{"compound": "monoclinic Pd₄Pt₂Au₃", "space_group": "#12", "method": "r²SCAN", "volume-normalised absorption cross-section of a small spherical particle in water over 400–700 nm [μm²/μm³]": 17, "volume-normalised absorption cross-section of a small spherical particle in water over 700–1350 nm [μm²/μm³]": 3.3}
{"compound": "tetragonal Sr₂Au₄Ga₃Bi", "space_group": "#115", "method": "r²SCAN", "average Bader volume of Sr [Å³]": 19.5, "average Bader volume of Au [Å³]": 27.7, "average Bader volume of Ga [Å³]": 17.7, "average Bader volume of Bi [Å³]": 28.0}
{"compound": "Ag3Sc3NpS8", "space_group": "R-3m", "method": "r²SCAN", "magnetic moment on the neptunium atom [μB]": 2.92}
{"compound": "cubic ZnBe₃Se₄", "space_group": "#215", "method": "GW (G0W0@r²SCAN)", "calculated smallest direct gap [eV]": 4.22, "Z(VBM)": 0.80, "QP weight at the CBM": 0.82, "calculated fundamental gap including spin–orbit effects [eV]": 4.08, "calculated direct band gap with SOC [eV]": 4.08}
{"compound": "triclinic C₁₅H₉ClO₂", "space_group": "#2", "method": "r²SCAN+rVV10", "density of states effective mass for electrons [m0]": 6.6, "N_C (300 K) [cm⁻³]": 4.2e+20, "energy separation to the next conduction band [eV]": 0.03, "hole effective mass m_p* [m0]": 10, "valence band DOS mass [m0]": 9.7, "effective DOS N_v (T = 300 K) [cm⁻³]": 7.6e+20}
{"compound": "tetragonal KTlH₂Cl₄", "space_group": "#97", "method": "r²SCAN", "H 1s-band center vs. VBM (occupied states) [eV]": -5.51, "number of electrons in occupied 3p states per Cl atom": 5.5, "Cl 3p-band center vs. VBM (occupied states) [eV]": -1.96}
{"compound": "rhombohedral RbPu₃I₈", "space_group": "#166", "method": "r²SCAN+rVV10", "ΔE_f [eV/atom]": -1.44}
{"compound": "orthorhombic Sc₂Cr₄Si₅", "space_group": "#72", "method": "r²SCAN", "second-order elastic constant C11 [GPa]": 291, "second-order elastic constant C12 [GPa]": 48.7, "second-order elastic constant C13 [GPa]": -5.1, "second-order elastic constant C22 [GPa]": 303, "second-order elastic constant C23 [GPa]": 17.4, "second-order elastic constant C33 [GPa]": 255}
{"compound": "rhombohedral InAlO₃", "space_group": "#148", "method": "r²SCAN shifted to the HSE06 gap", "index of refraction at 589 nm for light polarized perpendicular to the c-axis": 1.91, "refractive index n in the crystallographic c direction at λ = 589 nm": 1.92}
{"compound": "orthorhombic CaSc₄S₆", "space_group": "#63", "method": "r²SCAN", "resistivity–mean free path product along the worst axis [×10⁻¹⁶ Ω m²]": 276}
{"compound": "tetragonal K₃PtH₅", "space_group": "#127", "method": "r²SCAN", "density of states effective mass for electrons [m0]": 3.3, "N_C (300 K) [cm⁻³]": 1.5e+20, "energy separation to the next conduction band [eV]": 0.00, "hole effective mass m_p* [m0]": 2.1, "valence band DOS mass [m0]": 1.9, "effective DOS N_v (T = 300 K) [cm⁻³]": 6.7e+19}
{"compound": "trigonal Rb₂Pb₂Ti₂O₇", "space_group": "#164", "method": "r²SCAN", "Ti–O nearest-neighbor distance [angstrom]": 1.81, "Pb–O nearest-neighbor distance [angstrom]": 2.19, "Rb–O nearest-neighbor distance [angstrom]": 2.99}